First-principles data

Task: estimate the transition-state theory on rev-vdW-DF2//r2SCAN+rVV10 result for the reaction MoOCl4 → MoOCl4* (with its Mo=O added across a bond of the surface's Si, which opens) on α-cristobalite SiO₂(101) with a surface Si-H density of 4.9 nm⁻² (10 Pa gas pressure, 1.63 nm² cell) (remark: this method missed its lab check on sticking probabilities; with estimated vibrations).
Answer: base-10 logarithm of the unimolecular rate constant from the adsorbed state in s⁻¹ at 250 °C -2.6